First-principles data

initially bare TiN(100), after replacing 8.4 N per nm² by 2 O each, reaction N(surface) + 2 H2O(g) → 2 O(surface) + NH3(g) + 1/2 H2(g), in-plane supercell area: 0.71 nm2 by rev-vdW-DF2//r2SCAN+rVV10 (remark: not checked against measurements; a rebuilt layer, which a real surface needn't reach) → mean differential reaction energy over the range from zero to this coverage -2.08 eV, mean ΔE_rxn from 5.6 nm⁻² up to this coverage -2.40 eV
acac overlayer on the mixed Al/Ni termination of NiAl(110), 0.94 nm² cell, acac: acetylacetonate by rev-vdW-DF2 → WF at 1.1 per nm² 3.79 eV, mean net charge per adsorbate from Bader analysis, coverage 1.1 per nm² -0.98 e, WF at 2.1 per nm² 3.28 eV, mean net charge per adsorbate from Bader analysis, coverage 2.1 per nm² -1.01 e, WF at 3.2 per nm² 2.82 eV, mean net charge per adsorbate from Bader analysis, coverage 3.2 per nm² -1.06 e
Ga2O3 in the amorphous state, O atom (bonded to 3 Ga at 1.84 to 1.90 Å) (the lower in coupling of 2 such), quenched, defect-free, sample ID 1 by HSE06 on r2SCAN geometries (remark: such values missed their lab check; a learned potential made the glass) → ¹⁷O quadrupolar coupling constant C_Q 3.79 MHz
gas-phase reaction AgCl(OH2) → AgCl + H2O by ωB97M-V//PBE0-D3(BJ) in PySCF (remark: not checked against measurements) → BDE at 298 K 71.7 kJ/mol
Br/Au(100) with 0.7 Br atoms nm⁻² adsorbed on the originally clean surface, reaction HBr(g) → Br(surface) + 1/2 H2(g), in-plane supercell area: 1.34 nm2 by RPBE//r2SCAN+rVV10 (remark: r2SCAN+rVV10 missed its lab check) → mean differential reaction energy over the range from zero to this coverage -0.33 eV
thermal ALD of RuSi on Ru/Si-terminated CsCl-type RuSi(110) from Ru(dmbd)(CO)3, then SiH3Cl, doses: 10 Pa for 2 s then 100 Pa for 10 s, with 5 s purges, dmbd: 2,3-dimethylbutadiene by a mean-field microkinetic model on optB88-vdW//rev-vdW-DF2 (worse than guessing on published processes) (remark: this model missed its lab check; growth from the precursor alone may be false; the model has no sink for the precursor's carbon, so any that stays limits growth; some by-products' volatility is assumed; saturation is unsure, as dense layers rebuild the surface; no growth of RuSi, with solid C favoured; that may be false, as this functional puts deposition too far uphill) → net GPC (Ru, 100 °C) 0.00 atoms/nm², net GPC (Si, 100 °C) 0.00 atoms/nm², net GPC (Ru, 200 °C) 0.00 atoms/nm², net GPC (Si, 200 °C) 0.00 atoms/nm²
In,Ta co-doped antipolar orthorhombic Pbca HfO2 with 12.5% In and 12.5% Ta on the cation sites, stress-free, Hf24In4Ta4O64 SQS supercell, one configuration by r2SCAN+rVV10 → volume per cation 32.79 Å^3
hcp Ru (21-31) twin grain boundary with C solute atoms, at interstitial sites, 3.21 atoms nm⁻² of solute by r2SCAN + Landauer transport (remark: this method missed its lab check on pure metals' clean boundaries; may not be converged) → solute-induced increase in specific grain boundary resistance -0.055 fΩ m², area-specific resistance 0.713 fΩ m², average reflection probability R 51.9 %, Landauer conductance per unit area 0.7285 ×10¹⁵ S/m²